Simulation summary

With PBE+D3(BJ), we obtain for GeSSe3Sn (space group Cm, monoclinic) a unit-cell edge length a of 13.37 Å, a b lattice parameter of 3.692 Å, a lattice parameter c of 6.384 Å, a mass density of 5.520 g/cm^3, an average nearest-neighbor distance of 2.545 Å and a conventional-cell β of 118.5 degrees. Calculations on Al_Zn in CdH4O4Zn (space group P2/m, monoclinic) (substituted fraction x = 1/4) with r2SCAN+D3(BJ) yield a unit-cell edge length a of 4.590 Å, a b lattice parameter of 3.301 Å, a lattice parameter c of 5.860 Å, an avg. dopant–NN distance (6 neighbors) of 1.925 Å and a volume change per atom of 0.736 %. Calculations on P_C (site 2 of 3) in C5Ti4W (space group R-3m, rhombohedral) (20% P substitution) with DFT-PBEsol yield a unit-cell edge length a of 3.096 Å, a lattice parameter c of 39.34 Å, an avg. dopant–NN distance (6 neighbors) of 2.491 Å and a volume change per atom of 9.271 %. Calculations on NbS4Sn (space group P3m1, trigonal) with rev-vdW-DF2 yield a unit-cell edge length a of 3.523 Å and a lattice parameter c of 11.84 Å. Calculations on As_Si (site 1 of 5) in ordered Ge0.375Si0.625 (space group Pm, monoclinic) (10% As substitution) with DFT-PBEsol yield a unit-cell edge length a of 6.798 Å, a b lattice parameter of 3.918 Å, a lattice parameter c of 6.769 Å, an avg. dopant–NN distance (4 neighbors) of 2.474 Å and a volume change per atom of 0.759 %. Calculations on NbSi4Ti (space group Amm2, orthorhombic) with DFT-r2SCAN yield a unit-cell edge length a of 3.580 Å, a b lattice parameter of 3.536 Å, a lattice parameter c of 13.77 Å, a mass density of 4.823 g/cm^3, an average nearest-neighbor distance of 2.505 Å and an average distance between Nb and its 10 nearest neighbours of 2.712 Å. Calculations on CO2 (space group P3121, trigonal) with DFT-r2SCAN yield a unit-cell edge length a of 4.019 Å and a lattice parameter c of 4.579 Å. With DFT-PBEsol, we obtain for Pb3SSeTe (space group I4mm) a unit-cell edge length a of 4.363 Å, a lattice parameter c of 18.54 Å, a mass density of 8.094 g/cm^3, an average nearest-neighbor distance of 2.944 Å and a shortest interatomic contact of 2.862 Å. With DFT-PBEsol, we obtain for Fe_In in B2 InPd (substituted fraction x = 1/16) a unit-cell edge length a of 3.233 Å, an avg. dopant–NN distance (8 neighbors) of 2.740 Å and a volume change per atom of -1.344 %. With DFT-PBE, we obtain for Si_P in AsLi2PZn2 (space group R3m, rhombohedral) (in-plane biaxial strain of +1.2%, (0001) orientation (pseudocubic {111}), 1-in-4 substitution) a unit-cell edge length a of 4.196 Å, a lattice parameter c of 20.23 Å, an avg. dopant–NN distance (8 neighbors) of 2.528 Å and a volume change per atom of 0.144 %. With DFT-PBEsol, we obtain for B_Si in CGeSiSn (space group R3m, rhombohedral) (substituted fraction x = 1/7) a unit-cell edge length a of 3.677 Å, a lattice parameter c of 18.33 Å, an average nearest-neighbor distance at the doped site of 1.610 Å and a volume change per atom of -3.009 %. With PBE+D3(BJ), we obtain for S2ScSe2V (space group P3m1, trigonal) a unit-cell edge length a of 3.329 Å and a lattice parameter c of 12.48 Å. Calculations on Al2PAs (space group Cm) with DFT-PBE yield a unit-cell edge length a of 6.884 Å, a b lattice parameter of 11.93 Å, a lattice parameter c of 6.882 Å, a mass density of 2.989 g/cm^3, an average nearest-neighbor distance of 2.411 Å and a conventional-cell β of 109.4 degrees. Calculations on As substituting for S (site 2 of 2) in Cd3SSe2 (space group R3) (1 in 4) with DFT-r2SCAN yield a unit-cell edge length a of 7.409 Å, a lattice parameter c of 21.18 Å, an avg. dopant–NN distance (4 neighbors) of 2.599 Å and a volume change per atom of 0.863 %. With DFT-PBEsol, we obtain for SnGe (space group P63mc) a unit-cell edge length a of 4.309 Å and a lattice parameter c of 7.090 Å. With DFT-PBE, we obtain for Zn_In (site 2 of 2) in ordered Sc0.5In0.5N (space group P-3m1, trigonal) (substituted fraction x = 1/9) a unit-cell edge length a of 3.254 Å, a lattice parameter c of 15.91 Å, an avg. dopant–NN distance (6 neighbors) of 2.318 Å and a volume change per atom of -0.927 %. With DFT-PBEsol, we obtain for N2SiZn (space group R-3m, rhombohedral) a unit-cell edge length a of 2.824 Å, a lattice parameter c of 14.87 Å, a mass density of 5.890 g/cm^3, an average nearest-neighbor distance of 1.988 Å and a shortest interatomic contact of 1.920 Å. With rVV10, we obtain for WSeTe (space group Cm) a unit-cell edge length a of 28.29 Å, a b lattice parameter of 3.472 Å and a lattice parameter c of 6.005 Å. With DFT-PBEsol, we obtain for ordered Mg0.5Zn0.5O (space group P3m1, trigonal) a unit-cell edge length a of 3.265 Å, a lattice parameter c of 5.124 Å, a mass density of 4.271 g/cm^3, an average nearest-neighbor distance of 1.972 Å and a shortest interatomic contact of 1.964 Å. With DFT-PBE, we obtain for ordered In0.5Ga0.5As (space group P3m1, trigonal) a unit-cell edge length a of 4.208 Å, a lattice parameter c of 6.951 Å, a mass density of 5.209 g/cm^3, an average nearest-neighbor distance of 2.541 Å and a shortest interatomic contact of 2.494 Å. Calculations on Pt2ZnAg (space group P4/mmm) with DFT-PBEsol yield a unit-cell edge length a of 3.955 Å and a lattice parameter c of 3.820 Å. With rev-vdW-DF2, we obtain for Cl_Se in 2H-Se2W (substituted fraction x = 1/16) a unit-cell edge length a of 3.285 Å, a lattice parameter c of 13.15 Å, an avg. dopant–NN distance (3 neighbors) of 2.514 Å and a volume change per atom of -0.572 %. With DFT-PBEsol, we obtain for Mn substituting for Mo in WMoN2 (space group P3m1) (25% Mn) (remark: doubtful) a unit-cell edge length a of 3.031 Å, a lattice parameter c of 5.723 Å, an avg. dopant–NN distance (4 neighbors) of 1.806 Å and a volume change per atom of -1.210 %. Calculations on W_Mo in A15 Mo3Si (4.17% W substitution) with DFT-PBEsol yield a unit-cell edge length a of 4.866 Å, an avg. dopant–NN distance (14 neighbors) of 2.828 Å and a volume change per atom of 0.219 %.